Simulation summary

r²SCAN predicts that Pt5Al2Ge in Pbam has a Pt 5d PDOS at E_F (states/eV/Pt atom) of 0.37, an Al 3p PDOS at E_F (states/eV/Al atom) of 0.31, a Ge 4s PDOS at E_F (states/eV/Ge atom) of 0.093 and a Ge 4p PDOS at E_F (states/eV/Ge atom) of 0.19. r²SCAN predicts that Sc2PtCu in Fm-3m has a bare conduction-electron plasma energy E_p of 5.40 eV, a lowest plasmon frequency of 12.88 eV, a localised surface plasmon Q factor (−ε_1/ε_2) for 633 nm light of 0.56, a fraction of incident sunlight absorbed by an opaque specimen of 40 %, a light transmittance τ_v of a 10 nm layer of 56 % and an average interband ε₂ between 800 and 2500 nm of 31.